Simulation summary

1. dimerized Si(100) (2×1) with a single Br chemisorbed on every dimer atom, one impact of a neutral 25 eV Kr atom, θ = 0°, impact point 0.1 Å from the uppermost Si atom, impact parameter 0.77 Å to an Br at +2.1 Å and 0.10 Å to an Si at 0 Å relative to the top, T_s = 0 K, depth positive below the highest host atom, negative above: r2SCAN molecular dynamics (remark: one trajectory, not a mean) kinetic energy of the slab (at 1.3 fs) 0.00 eV, kinetic energy of the slab (at 9.8 fs) 0.00 eV, kinetic energy of the slab (at 18.4 fs) 0.01 eV, kinetic energy of the slab (at 27.3 fs) 0.25 eV, kinetic energy of the slab (at 38.4 fs) 5.56 eV, kinetic energy of the slab (at 41.3 fs) 8.62 eV
2. fluorinated m-HfO2(-111) (18.3 F/nm²), one impact of a neutral 75 eV Ar atom, normal incidence, impact parameters 1.14 Å to F (1.0 Å above the surface) and 1.30 Å to Hf (0.5 Å below), slab at 0 K, depth measured from the topmost host atom, positive inward: r2SCAN molecular dynamics (remark: one trajectory, not a mean) kinetic energy of the slab (at 0.7 fs) 0.00 eV, kinetic energy of the slab (at 4.1 fs) 0.00 eV, kinetic energy of the slab (at 7.5 fs) 0.01 eV, kinetic energy of the slab (at 11 fs) 0.60 eV, kinetic energy of the slab (at 14.7 fs) 5.95 eV, kinetic energy of the slab (at 18.8 fs) 12.09 eV
3. bare TiN(100), one impact of a neutral 35 eV Ar atom, incident along the normal, aimed at a point 0.1 Å from the middle of the widest gap between the top atoms, on a line that passes 1.40 Å from N at the top and 1.58 Å from N at the top, slab at 0 K, depths below the host's highest atom, negative above it: r2SCAN molecular dynamics (remark: one trajectory, not a mean) kinetic energy of the slab (at 234.7 fs) 9.34 eV
4. Si-CH3-capped amorphous SiO2 with 4.1 groups per nm², one impact of a neutral 35 eV Ar atom, 0° incidence, aimed 0.1 Å from the midpoint of the widest opening between the uppermost atoms, line of flight 1.83 Å from an O atom lying 1.7 Å beneath the top and 1.53 Å from another O atom lying 2.5 Å beneath the top, T_slab = 0 K, depths below the topmost host atom (negative above): r2SCAN molecular dynamics (remark: the total energy wasn't well conserved; one trajectory, not a mean; a learned potential made the glass) kinetic energy of the slab (at 31.8 fs) 3.07 eV, kinetic energy of the slab (at 37.8 fs) 7.79 eV, kinetic energy of the slab (at 135.5 fs) 11.80 eV, kinetic energy of the slab (at 299 fs) 11.54 eV, kinetic energy of the slab (at 456.5 fs) 7.64 eV, kinetic energy of the slab (at 665 fs) 5.63 eV
5. Ru(0001) without adsorbates, one impact of a neutral 5 eV H atom, normal impact, in-plane distance from the aim point 0.77 Å for outermost-layer Ru and 1.30 Å for Ru at depth 2.0 Å, sample at 0 K, depths referenced to the topmost host atom, negative outward: r2SCAN molecular dynamics (remark: one trajectory, not a mean; leaves out the loss to the electrons, which may be larger) kinetic energy of the slab (at 11.6 fs) 0.12 eV, kinetic energy of the slab (at 15 fs) 0.12 eV, kinetic energy of the slab (at 18.4 fs) 0.12 eV, kinetic energy of the slab (at 24.1 fs) 0.10 eV, kinetic energy of the slab (at 28.1 fs) 0.09 eV, kinetic energy of the slab (at 69.4 fs) 0.03 eV
6. W(100) without adsorbates, one impact of a neutral 25 eV He atom, normally incident, aimed 1.18 Å from one top-layer W atom and 1.79 Å from another, substrate temperature 0 K, depths relative to the highest substrate atom, negative above it: r2SCAN molecular dynamics (remark: one trajectory, not a mean) kinetic energy of the slab (at 12.5 fs) 0.25 eV, kinetic energy of the slab (at 15.3 fs) 0.69 eV, kinetic energy of the slab (at 30.4 fs) 1.61 eV, kinetic energy of the slab (at 46.3 fs) 4.34 eV, kinetic energy of the slab (at 87.4 fs) 5.02 eV, kinetic energy of the slab (at 140.3 fs) 6.96 eV
7. structurally rearranged model of a-Si3N4 with F and NH species, one impact of a neutral 5 eV H atom, normal incidence, aimed 0.1 Å from the highest Si atom, on a line passing 0.69 Å from an F 0.6 Å above the top and 0.10 Å from an Si 0.8 Å below the top, slab at 0 K, depths below the host's highest atom, negative above it: r2SCAN molecular dynamics (remark: the total energy wasn't well conserved; one trajectory, not a mean; a learned potential made the glass) kinetic energy of the slab (at 14.6 fs) 0.36 eV, kinetic energy of the slab (at 16.9 fs) 0.34 eV, kinetic energy of the slab (at 24.1 fs) 0.60 eV, kinetic energy of the slab (at 26.4 fs) 1.02 eV, kinetic energy of the slab (at 36.7 fs) 0.72 eV, kinetic energy of the slab (at 44.1 fs) 0.78 eV
8. monolayer WS2, one impact of a neutral 15 eV Ar atom, perpendicular incidence, nominal impact point 0.1 Å from the midpoint of the top layer's widest interatomic gap, incidence axis 1.73 and 1.87 Å from S atoms in that layer, T_s = 0 K, depth zero at the host's topmost atom and increasing into the bulk: r2SCAN molecular dynamics (remark: one trajectory, not a mean) kinetic energy of the slab (at 1.3 fs) 0.00 eV, kinetic energy of the slab (at 8.9 fs) 0.00 eV, kinetic energy of the slab (at 16.7 fs) 0.02 eV, kinetic energy of the slab (at 25 fs) 0.29 eV, kinetic energy of the slab (at 33.3 fs) 1.54 eV, kinetic energy of the slab (at 39.1 fs) 2.45 eV
9. (2×1)-reconstructed Si0.5Ge0.5(100) surface with every dimer atom capped by a single Cl, one impact of a neutral 25 eV Kr atom, perpendicular incidence, path 0.53 Å from Cl lying 2.0 Å above the top and 1.22 Å from Ge lying at the top itself, slab temperature 0 K, depths referenced to the highest host atom, positive downward: r2SCAN molecular dynamics (remark: one trajectory, not a mean) kinetic energy of the slab (at 61.5 fs) 15.86 eV, kinetic energy of the slab (at 82.9 fs) 12.07 eV, kinetic energy of the slab (at 187 fs) 7.50 eV, kinetic energy of the slab (at 313 fs) 6.56 eV, kinetic energy of the slab (at 397 fs) 6.05 eV, kinetic energy of the slab (at 523 fs) 5.33 eV